Task: estimate the r2SCAN+rVV10 result for Ti/Mg(0001) (single adatom, B step, triangular microfacet) (remark: this method missed its lab check on barriers; the adatom is metastable, as it's lower once it enters or rearranges the surface).
Answer: barrier to adatom hopping along the ascending step edge, on the lower terrace side 0.158 eV, E_hop for descent over the step (from the upper edge) 0.570 eV and activation energy for step descent via the exchange mechanism, starting at the upper edge 0.003 eV

Q: What does RPBE give for a single Bi adatom at a close-packed step of fcc Co(100) (remark: the same calculation in r2SCAN+rVV10 missed its lab check on barriers; the program warned about an electronic state)?
A: The barrier to adatom hopping along the ascending step edge, on the lower terrace side is 0.239 eV.